{"compound": "InGaZnO4 (amorphous, low density, 5.53 g/cm³)", "system": "In atom (bonded to 6 O; 3.51 Å from the defect) at an O vacancy holding one H (charge -1; as H on metal; the missing O was bonded to 2 In and 1 Zn; nearest metals In at 2.0 Å, In at 2.1 Å, Zn at 2.7 Å, Zn at 3.5 Å and In at 3.6 Å)", "method": "r²SCAN", "remark": "not checked against measurements; a learned potential made the glass; it may ionize in a larger cell; metals trap two of the electrons, and in HSE06 such forms are almost never as stable as charge +1; without the cell's charged background, about 0.2 eV higher per unit of positive charge; with the core hole its sign may differ", "In 1s binding energy shift without final-state effects, relative to the In average in the defect-free film [eV]": 0.46, "In 1s binding energy shift without final-state effects, relative to the same atom in the absence of the defect [eV]": 0.11}